[r2SCAN+rVV10] AgCuHgZnI6 (C2, no. 5): volume = 35 Å³ per atom
[r2SCAN meta-GGA] FeCoNi6 (Fm-3m): shear modulus G = 104 GPa, Young modulus = 269 GPa
[r2SCAN meta-GGA] MgSiO3 (Pbca, no. 61): phonon mean free path at 50% cumulative lattice thermal conductivity at 600 K (BTE, r2SCAN) = 10.7 nm, Γ_4ph/Γ_total of heat-carrying phonons at 600 K (r2SCAN, BTE) = 14.0 %
[r2SCAN meta-GGA] InBr3 (P-3): bulk modulus K = 17 GPa
[r2SCAN+U] franklinite (ZnFe2O4), (3 1 0) facet: surface energy = 1.4 J m-2
[r2SCAN meta-GGA] TaSn2 (P6222): magnetic moment per atom = 0.0 Bohr magnetons per atom
[r2SCAN meta-GGA] SnGeO3 (R-3, no. 148): calculated smallest direct band-gap energy Eg,dir = 3.47 eV
[HSE06 hybrid DFT] PdO2 (Pa-3, no. 205): calculated E_gap = 0.6 eV
[r2SCAN+U] Nb6V3O11 (P1, no. 1): ΔEf = -2.4 eV per atom
[r2SCAN meta-GGA] AgCd3 (2 0 1) surface (Pmmn, no. 59): surface energy = 0.6 J m-2
[r2SCAN meta-GGA] CdZnGe2P4 (I-4, no. 82): shear modulus G = 46 GPa, Young modulus = 115 GPa
[r2SCAN meta-GGA] Nb3Cu (Pm-3n, no. 223): bulk modulus K = 176 GPa
[rev-vdW-DF2] BaIn2Te2 (R-3m, no. 166): magnetic moment per atom = 0.0 Bohr magnetons per atom
[r2SCAN meta-GGA] ScAl14N15 (Cmc21, no. 36): largest e33 over all crystal orientations = 1.75 C/m², maximum longitudinal piezoelectric strain coefficient = 6.7 pC/N, maximum longitudinal piezoelectric voltage coefficient = 64.4 mV m/N, largest shear component of the piezoelectric tensor dij = 7.9 pC/N, dh = 1.5 pC/N, max. k_t² = 9.0 %
[r2SCAN+U] NiGeO3 (C2/m): shear modulus G = 73 GPa, Young modulus = 190 GPa
[r2SCAN meta-GGA] ScCoAl2 (Cmcm, no. 63): bulk modulus K = 114 GPa